PBEsol predicts that CdI$_2$Cl (C2) (remark: doubtful: the cell and its end members may not have kept one structure) has a mixing energy relative to CdI$_3$ and CdCl$_3$ in the C2 structure of 21.80 meV per atom.